Formula & Space group & System & Theory & Seebeck coefficient with 10¹⁹ holes per cm³ at 900 K by AMSET [μV/K] & Peak power factor with holes at 900 K by AMSET [μW/(cm K²)] & Peak power factor with holes at 900 K by AMSET along the best axis [μW/(cm K²)] & Ratio of the best axis's peak power factor with holes at 900 K by AMSET to the worst axis's at that doping & Peak figure of merit with holes at 900 K for an assumed lattice \\
\hline
Cl2 Ge1 La2 & R-3m, No. 166 & temperature: 900, bands: hse06, carriers: holes, doping: 19 & AMSET without the carriers' screening of phonons (r²SCAN's bands fitted to HSE06's, with spin-orbit coupling) & -41 & 14.2 & 21.3 & 442.7 & 0.93 \\
Ag1 In1 S4 Zn2 & Pmn2_1, No. 31 & temperature: 900, bands: hse06, carriers: holes, doping: 19 & AMSET without the carriers' screening of phonons (r²SCAN's bands fitted to HSE06's, with spin-orbit coupling) & 518 & 7.7 & 9.4 & 1.6 & 0.52 \\